Computed values

[r2SCAN on HSE06 geometries] 4H-CSi, As on the Si site next to interstitial C (As_Si–C_i), 4H polytype, charge 0, spin 1/2, on the hexagonal site of Si, about Cs symmetry, nucleus: C with 1 C at 1.40 Å, 1 As at 1.77 Å and 3 Si at 1.98 to 2.22 Å, part of the defect and with the most spin (remark: in a test radical the isotropic part was over 25% off the all-electron value): carbon-13 contact hyperfine coupling = 80.6 MHz, b(¹³C) (where A∥ = a + 2b) = 47.9 MHz
[PBEsol on HSE06 geometries] C [Fd-3m], N substitutional next to the vacancy (N_C–V_C), charge -2, spin 1/2, about Cs symmetry, nucleus: C with 4 C at 1.48 to 1.55 Å, 1.48 Å from the atom with the most spin, mean of 2 alike: carbon-13 contact hyperfine coupling = -10.3 MHz, b(¹³C) (where A∥ = a + 2b) = 0.95 MHz, ∫(ρ↑ − ρ↓) dV over the atom's Voronoi cell = 0.001 electrons